Be4FeSi in F-43m
functional: LAK
reciprocal of the direction-averaged inverse hole effective mass: 1.593 m₀

trigonal ordered SnPbS0.5Se1.5 in P3m1, P = 1.5 GPa
functional: r2SCAN
reciprocal of the direction-averaged inverse hole effective mass: 0.275 m₀

monoclinic Y4Hf3Ge3O18 in Cm
functional: vdW-DF3-opt1
remark: doubtful
reciprocal of the direction-averaged inverse hole effective mass: 1.560 m₀

monoclinic tetrafluorosilane (SiF4) in C2/c
functional: rVV10
remark: doubtful: two programs disagree under rVV10
reciprocal of the direction-averaged inverse hole effective mass: 7.027 m₀